compound & case & functional & remark & result \\
\hline
MFM capacitor at V = 0 (film: Pca21 HfO$_{2}$ (001), both electrodes: TiN (111) with Ti termination) & 4 cation planes thick, rock-salt TiN strained to fit the film, abrupt single-domain model, polarization counted from cubic fluorite, at the interface that the polarization points toward & r2SCAN+rVV10 & not checked against measurements & interface distance d from the film's terminal cations to the electrode's first atomic layer 2.59 angstrom; vertical buckling in the electrode's terminating layer at the interface 0.24 angstrom; electrode Bader charge (half nearest the interface) 4.08 e/nm²; average net Bader charge of the outermost O in the film -1.34 e; signed distance from the film's outermost cation plane to its outermost oxygen atom (outward positive) 1.39 angstrom \\
InGaZnO$_{4}$ in a low-density amorphous state at 4.75 g/cm³ & O atom (bonded to 1 In and 2 Zn; 3.83 Å from the defect) at an O vacancy holding one H (charge +1; as H on metal; the missing O was bonded to 1 In, 1 Ga and 2 Zn; nearest metals Zn at 1.7 Å, Zn at 1.9 Å, Ga at 2.2 Å, In at 2.5 Å and Zn at 3.1 Å) & r2SCAN meta-GGA & not checked against measurements; a learned potential made the glass; without the cell's charged background, about 0.2 eV higher per unit of positive charge; with the core hole its sign may differ & initial-state O 1s core-level shift (CLS) from the mean O binding energy in the defect-free film -0.71 eV; ΔE$_{B}$(O 1s, initial state) with respect to the same site in the defect-free cell 0.04 eV \\
free pair of neutral argon and zirconium atoms & zero of energy at infinitely separated atoms, lowest electronic state obtained & scalar-relativistic MP2 & not checked against measurements & two-body interaction energy at 1.4 Å separation 28.93 eV; two-body interaction energy at 1.5 Å separation 20.20 eV; two-body interaction energy at 1.6 Å separation 14.13 eV; two-body interaction energy at 1.8 Å separation 6.693 eV; two-body interaction energy at 2 Å separation 3.166 eV; two-body interaction energy at 2.2 Å separation 1.571 eV \\
Ru(0001)-(2×2) with 0.25 ML of O in hcp sites & C atom (in C7H9; bonded to 3 H and C) of the adsorbed product of the step Ru(EtCp)2 → Ru(EtCp)* + EtCp*, areal coverage of 0.99 per square nanometer & PBEsol ΔSCF on r2SCAN+rVV10 geometries & its lab check passed, but had no case like this; the product may have lower forms; the hole is probably overscreened in this small cell & C 1s binding energy (referenced to the Fermi level, calibrated to one measured line) 285.22 eV \\